Task: estimate the transition-state theory on r2SCAN+rVV10 result for the reaction C6H13S* → C6H13* + S* at a full inhibitor layer of hexanethiol (bound by HexSH → C6H13S* + ½ H2; 5.7 per nm²) on pristine Ru(0001) (1.57 nm² surface unit cell) (remark: this method missed its lab check on layers' densities and losses; the loss may only thin the layer; the product can fall back, so it assumes a further step that takes 1 s; the products may lie far above their lowest places).
Answer: log10 of the net rate per site in s⁻¹ at 150 °C, ignoring competing reactions -5.3, log10 of the net rate per site in s⁻¹ at 250 °C, ignoring competing reactions -4.3, log10 of the net rate per site in s⁻¹ at 350 °C, ignoring competing reactions -3.6 and log10 of the net rate per site in s⁻¹ at 450 °C, ignoring competing reactions -3.1

Task: estimate the r2SCAN with half a core hole result for an O atom (of a hydroxyl; neighbours Ga at 2.12 Å (which has 5 O), In at 2.23 Å (6 O), In at 2.27 Å (5 O); H at 0.964 Å; 0.96 Å from the defect) at interstitial H (charge +1; as a hydroxyl; nearest metals In at 2.6 Å, Ga at 2.6 Å, In at 3.0 Å, Ga at 3.0 Å and Zn at 3.5 Å) in low-density a-InGaZnO4 model with ρ = 5.53 g·cm⁻³ (1 eV broadening, energies calibrated against the measured ZnO peak) (remark: such values missed their lab check; a learned potential made the glass; includes a lasting rearrangement of the glass).
Answer: E_onset (O K-edge, σ = 0.25 Mb) 533.57 eV, center of mass of the O K-edge XAS spectrum between 528 and 548 eV 540.13 eV, 1st peak energy in O K-XANES (of 3 peaks) 536.0 eV, O K-edge absorption peak energy (2nd of 3 peaks) 539.1 eV and position of the 3rd of 3 oxygen K-edge X-ray absorption peaks 541.9 eV